Crystal & Case & Theory & Remark & Result \\
\hline
wurtzite AlN co-doped with Mg (4.17% of cation sites) and V (2.08% of cation sites) & zero stress, single Al45Mg2VN48 SQS, homogeneous polarization switching via the nonpolar h-BN-like phase & HSE06 on r2SCAN+rVV10 geometries & - & computed bandgap (at the transition state) 1.69 eV \\
rutile TiO2 with 1 Al for Ti and 1 P for Ti in 16 formula units & lowest arrangement found, stress-free, space group P1 & HSE06 on r2SCAN+rVV10 geometries & not checked against measurements; the rutile cell can't hold a distortion that may lower it & computed bandgap 3.54 eV \\
zirconium-doped HfO2, monoclinic P21/c polymorph, 75% cation-site doping & zero pressure, one Zr24Hf8O64 SQS & HSE06 & - & computed bandgap (counting any defect levels) 5.36 eV \\
a 4-layer stack of MoSe2 in AbA BcB AbA BcB stacking & sites lettered from the bottom, anions in capitals & HSE06 on r2SCAN+rVV10 geometries & not checked against measurements & computed bandgap 1.55 eV \\
zinc blende GaN with Er on 16.7% of the cation sites & stress-free, one quasi-random Ga40Er8N48 cell & HSE06 on r2SCAN+rVV10 geometries & this method missed its lab check; 4f levels left out & computed bandgap (counting any defect levels) 3.12 eV \\
Cd-doped SrTiO3 perovskite (1 Cd replacing Sr per 4 f.u.) & stress-free, space group Cm & DD-PBE0 on r2SCAN+rVV10 geometries & not checked against measurements & computed bandgap 3.55 eV \\
rocksalt-structured AlN with substitutional Yb at a cation fraction of 25% & zero pressure, one Al36Yb12N48 SQS & PBEsol & the same calculation in HSE06 missed its lab check; 4f levels left out & computed bandgap (counting any defect levels) 1.79 eV \\
Mg-doped tetragonal (P42/nmc) ZrO2 with Mg on 9.38% of cation sites and compensating vacancies on 4.69% of O sites & zero pressure, one Zr29Mg3O61 SQS & r2SCAN & not checked against measurements & computed bandgap (counting any defect levels) 4.52 eV \\
Y/F co-substituted tetragonal ZrO2 of space group P42/nmc, with Y on 6.25% of cation sites and F on 3.12% of anion sites & zero pressure, one Zr30Y2O62F2 SQS & r2SCAN+rVV10 & not checked against measurements & computed bandgap (counting any defect levels) 4.61 eV \\
wurtzite Al0.67Sc0.33N with 16.7% La on the cation sublattice & (0001) film, equibiaxial strain +3%, one SQS realization, cell contents Al24Sc16La8N48 & HSE06 on r2SCAN+rVV10 geometries & this method missed its lab check & computed bandgap (counting any defect levels) 3.09 eV \\
wurtzite AlN co-doped with Zn (25% of cation sites) and W (8.33% of cation sites) & σ = 0, Al32Zn12W4N48 SQS (one configuration), lowest path found for P reversal of 48 f.u., no constraint on the path & HSE06 on r2SCAN+rVV10 geometries & - & computed bandgap (at the transition state) 1.16 eV \\
rocksalt-structured AlN with substitutional Sc at a cation fraction of 58.3% & zero pressure, one Sc28Al20N48 SQS & LDA & the same calculation in HSE06 missed its lab check & computed bandgap (counting any defect levels) 0.49 eV \\
wurtzite phase of bulk Al0.75Y0.25N & ordered alloy with zigzag chains of the rarer cation, stress-free & HSE06 on r2SCAN+rVV10 geometries & not checked against measurements & computed bandgap 4.06 eV \\
Ba-doped polar orthorhombic HfO2 (Pca2₁) with Ba on 3.12% of cation sites and charge-compensating vacancies on 1.56% of O sites & stress-free, single Hf31BaO63 special quasirandom structure, collective polarization reversal through the nonpolar tetragonal intermediate & HSE06 on r2SCAN+rVV10 geometries & - & computed bandgap (at the transition state) 5.62 eV \\
carbon-doped Hf0.5Zr0.5O2, monoclinic P21/c polymorph, 12.5% cation-site doping & zero pressure, one Hf14Zr14C4O64 SQS & LDA & not checked against measurements & computed bandgap (counting any defect levels) 2.65 eV \\
layered hexagonal GaN alloyed with Lu (25% of the cation sublattice), flat layers imposed & zero pressure, one Ga36Lu12N48 SQS & PBEsol & the same calculation in HSE06 missed its lab check & computed bandgap (counting any defect levels) 1.10 eV \\
monoclinic P21/c ZrO2 with 12.5% cation-site In doping and 3.12% of O sites vacant for charge compensation & zero pressure, one Zr28In4O62 SQS & HSE06 on r2SCAN+rVV10 geometries & not checked against measurements & computed bandgap (counting any defect levels) 5.05 eV \\
tetragonal (P42/nmc) HfO2 with Al on 6.25% of the cation sites, Y on 6.25% of the cation sites and compensating vacancies on 3.12% of the O sites & stress-free, one quasi-random Hf28Al2Y2O62 cell & HSE06 & not checked against measurements; the tetragonal cell is distorted, and is tetragonal only on average & computed bandgap (counting any defect levels) 5.93 eV \\
layered hexagonal AlN alloyed with Lu (41.7% of the cation sublattice), flat layers imposed & zero pressure, one Al28Lu20N48 SQS & LDA & the same calculation in HSE06 missed its lab check & computed bandgap (counting any defect levels) 1.22 eV \\
Mo-doped t-HfO2 (P42/nmc) with 6.25% of cation sites substituted and 3.12% of cation sites vacant for charge compensation & zero pressure, one Hf29Mo2O64 SQS & HSE06 on r2SCAN+rVV10 geometries & not checked against measurements; the tetragonal cell is distorted, and is tetragonal only on average & computed bandgap (counting any defect levels) 3.39 eV \\
antipolar Pbca phase of HfO2 with 6.25% Si substitution on the cation sublattice & -2% biaxial strain relative to the polar phase's (001) plane, lowest-energy orientation for this phase, one Hf30Si2O64 SQS cell & HSE06 on r2SCAN+rVV10 geometries & not checked against measurements & computed bandgap (counting any defect levels) 5.58 eV \\
Sc/Nb co-doped tetragonal ZrO2 (P42/nmc) with 12.5% Sc and 12.5% Nb on the cation sites & zero pressure, one Zr24Sc4Nb4O64 SQS & HSE06 & not checked against measurements & computed bandgap (counting any defect levels) 5.02 eV \\
co-substituted antipolar Pbca-ZrO2 with Ga at a cation fraction of 12.5% and F at an anion fraction of 6.25% & zero pressure, one Zr28Ga4O60F4 SQS & r2SCAN+rVV10 & not checked against measurements & computed bandgap (counting any defect levels) 4.21 eV \\
wurtzite Al0.67Sc0.33N with 8.33% La on the cation sublattice & film orientation (0001), biaxial strain +3%, one Al28Sc16La4N48 SQS, switching path: uniform, via layered hexagonal & HSE06 on r2SCAN+rVV10 geometries & - & computed bandgap (at the transition state) 2.17 eV \\